Simulation summary

compound & case & functional & remark & initial-state ΔBE(O 1s) vs. the O mean in the defect-free film [eV] & initial-state O 1s core-level binding energy shift relative to the same atom in the defect-free structure [eV] \\
\hline
a-InGaZnO$_4$ at a low density of 4.75 g/cm³ & O atom (bonded to 2 In and 1 Zn; 3.50 Å from the defect) at an O vacancy (charge +2; the missing O was bonded to 1 In, 1 Ga and 1 Zn; nearest metals Zn at 1.7 Å, In at 2.3 Å, Ga at 2.3 Å, Ga at 3.3 Å and Zn at 3.5 Å) & DFT-r2SCAN & not checked against measurements; a learned potential made the glass; without the cell's charged background, about 0.2 eV higher per unit of positive charge; with the core hole its sign may differ & -0.07 & 0.21 \\